formula; symmetry; system; functional; result; expt.
BaLaSi2Zn2; P-3m1, trigonal; -2% biaxial strain in the (0001) plane; hybrid DFT (HSE06); lowest zone-center optical phonon frequency (negative if imaginary) 74.15 cm^-1; -
Au3Ga2Sr; P6/mmm, hexagonal; -; PET-OMAD-S (machine-learned potential); lowest zone-center optical phonon frequency (negative if imaginary) 25.81 cm^-1; -
Al3As6GaIn2; P-4m2, tetragonal; -; DFT (PBEsol); "lowest zone-center optical phonon frequency (negative if imaginary) 44.20 cm^-1; Tr(κ_L)/3 at 300 K 16.50 W/(m K); lattice contribution to the thermal conductivity normal to the c axis at 300 K 19.32 W/(m K); c-axis lattice thermal conductivity at 300 K 10.86 W/(m K); isotropic average of the lattice thermal conductivity tensor at 300 K in the absence of isotopic disorder 16.57 W/(m K)"; -
CuLuS3Sn; P2_1/m, monoclinic; -; hybrid DFT (HSE06); lowest zone-center optical phonon frequency (negative if imaginary) 43.83 cm^-1; -
tolovkite (IrSSb); -; -; DFT (r2SCAN); "lowest zone-center optical phonon frequency (negative if imaginary) 109.6 cm^-1; Tr(κ_L)/3 at 300 K 21.87 W/(m K); isotropic average of the lattice thermal conductivity tensor at 300 K in the absence of isotopic disorder 22.17 W/(m K)"; -
Cr3Nb; Immm, orthorhombic; -; DFT (PBEsol); lowest zone-center optical phonon frequency (negative if imaginary) 199.5 cm^-1; -
CaTe4Zn3; Pm, monoclinic; -; MACE-MPA-0 (machine-learned potential); lowest zone-center optical phonon frequency (negative if imaginary) 17.25 cm^-1; -
rock-salt PbSe; Fm-3m; +1% biaxial strain in the (110) plane, other dimensions held; r2SCAN+rVV10; lowest zone-center optical phonon frequency (negative if imaginary) 23.83 cm^-1; -
AgAl2CuTe4; I-4, tetragonal; +3% biaxial strain in the (100) plane; DFT (r2SCAN); "lowest zone-center optical phonon frequency (negative if imaginary) 46.23 cm^-1; mean electronic dielectric constant ε_∞ 8.274; static refractive index n(0) averaged over directions 2.877"; -
BiSb2ScSe2Te4; Pm, monoclinic; -; rVV10; lowest zone-center optical phonon frequency (negative if imaginary) 37.92 cm^-1; -
Au3Ca2Pt; R-3m, rhombohedral; -; DFT (PBEsol); "lowest zone-center optical phonon frequency (negative if imaginary) 54.13 cm^-1; phonon contribution to the basal-plane electrical resistivity at 300 K 16.69 uOhm cm; e-ph resistivity at 300 K (I ∥ c) 24.94 uOhm cm; electron-phonon coupling constant λ 0.301; electron MFP at 300 K 9.688 nm"; -
rhombohedral perovskite AlBiO3; -; +2.4% biaxial strain in the (11-20) plane, other dimensions held; DFT (PBEsol); "lowest zone-center optical phonon frequency (negative if imaginary) 69.66 cm^-1; mean electronic dielectric constant ε_∞ 5.938; static refractive index n(0) averaged over directions 2.437"; -
Hg5SeTe4; I-4, tetragonal; -; DFT (PBEsol); "lowest zone-center optical phonon frequency (negative if imaginary) 23.84 cm^-1; Tr(κ_L)/3 at 300 K 1.439 W/(m K); lattice contribution to the thermal conductivity normal to the c axis at 300 K 1.456 W/(m K); isotropic average of the lattice thermal conductivity tensor at 300 K in the absence of isotopic disorder 1.441 W/(m K)"; HgTe0.8Se0.2 (alloy, zincblende, F-43m): thermal conductivity = 0.66 W/(m K) (polycrystal, 293 K, lattice part)
HfTaIn4; P4/mmm; -; HISS+SOC; lowest zone-center optical phonon frequency (negative if imaginary) 63.65 cm^-1; -
Ag2CdSSe3Si; Cm, monoclinic; -; PET-OMat-S (machine-learned potential); lowest zone-center optical phonon frequency (negative if imaginary) 30.57 cm^-1; -
hexagonal diamond tin; -; -1.5% biaxial strain in the (0001) plane; GFN1-xTB (tight binding); lowest zone-center optical phonon frequency (negative if imaginary) 21.43 cm^-1; -
HfS2Se2Zr; Cm, monoclinic; -; HSE06+D3; lowest zone-center optical phonon frequency (negative if imaginary) 61.42 cm^-1; -
KScTe2; P-42_1m, tetragonal; -; hybrid DFT (HSE06); lowest zone-center optical phonon frequency (negative if imaginary) -89.52 cm^-1; -
BeCu2GeTe4; I-42m, tetragonal; on the lattice of BeCu2SiTe4; DFT (r2SCAN); lowest zone-center optical phonon frequency (negative if imaginary) 61.52 cm^-1; -
D022 VPt3; I4/mmm; +2% biaxial strain in the (100) plane; DFT (PBEsol); lowest zone-center optical phonon frequency (negative if imaginary) 105.6 cm^-1; -
RbNaMgO2; C2/c; at 5 GPa; DFT (r2SCAN); "lowest zone-center optical phonon frequency (negative if imaginary) 69.16 cm^-1; mean electronic dielectric constant ε_∞ 2.849; static refractive index n(0) averaged over directions 1.688"; -
AlCuRu; P4/nmm, tetragonal; -; DFT (PBEsol); lowest zone-center optical phonon frequency (negative if imaginary) 126.0 cm^-1; -
Pb2Sn2Se2STe; Cm; +2% biaxial strain in the (001) plane; PET-OMat-S (machine-learned potential); lowest zone-center optical phonon frequency (negative if imaginary) -38.32 cm^-1; -
GaMgO4Y; Imma, orthorhombic; -; PET-OMAD-S (machine-learned potential); "lowest zone-center optical phonon frequency (negative if imaginary) 76.21 cm^-1; Tr(κ_L)/3 at 300 K 7.603 W/(m K); isotropic average of the lattice thermal conductivity tensor at 300 K in the absence of isotopic disorder 7.630 W/(m K)"; -
HfNiSi3Ti; Amm2, orthorhombic; -; DFT (PBEsol); lowest zone-center optical phonon frequency (negative if imaginary) 108.8 cm^-1; -
CdHg3Se4; R3m, rhombohedral; -; DFT (r2SCAN); lowest zone-center optical phonon frequency (negative if imaginary) 18.32 cm^-1; -
B20 nickel monosilicide; P2_13, cubic; +2.4% uniaxial strain along [001]; hybrid DFT (HSE06); lowest zone-center optical phonon frequency (negative if imaginary) 72.55 cm^-1; -
LiS8; P-1, triclinic; at 4.5 GPa; rVV10; lowest zone-center optical phonon frequency (negative if imaginary) 54.65 cm^-1; -
CaTi2O4-type magnesium aluminate; -; +2.25% uniaxial strain along [100], other dimensions held; DFT (r2SCAN); "lowest zone-center optical phonon frequency (negative if imaginary) 107.3 cm^-1; mean electronic dielectric constant ε_∞ 3.112; static refractive index n(0) averaged over directions 1.764"; "unstrained MgAl2O4 (Fd-3m): electronic permittivity = 3 (from n squared); unstrained MgAl2O4 (cubic spinel, Fd-3m): refractive index = 1.72 (ceramic)"
Au2Nb; P6/mmm, hexagonal; -; DFT (LDA); lowest zone-center optical phonon frequency (negative if imaginary) 47.30 cm^-1; -
Al2Mg2S3Te2; P-3m1, trigonal; -0.8% biaxial strain in the (0001) plane; rVV10; lowest zone-center optical phonon frequency (negative if imaginary) 31.41 cm^-1; -
Ba3GeSn2O9; P-3m1; on the lattice of Ba3PbSn2O9; hybrid DFT (HSE06); lowest zone-center optical phonon frequency (negative if imaginary) 80.24 cm^-1; -